HSE06 gives the Si_As–Si_As center in zinc-blende AsGa (charge -1, spin 1/2, about C2v symmetry, nucleus: As with 4 Ga at 2.45 to 2.46 Å, 8.05 Å from the atom with the most spin, mean of 2 alike) (remark: probably depends on the cell's size; the isotropic part lacks core polarization; in a test radical the isotropic part was over 25% off the all-electron value) a principal ⁷⁵As hyperfine value (smallest in size) of -6.55 MHz, a principal ⁷⁵As hyperfine value (middle in size) of -6.81 MHz and a principal ⁷⁵As hyperfine value (largest in size) of 18.2 MHz.